Computed values

Compound & Space group & Case & Theory & Remark & Highest phonon wavenumber at q = 0 (without LO–TO splitting) [cm^-1] \\
\hline
SiGeO4 & I41md & +1% uniaxial strain along [001] & DFT-PBEsol & without LO-TO splitting & 876 \\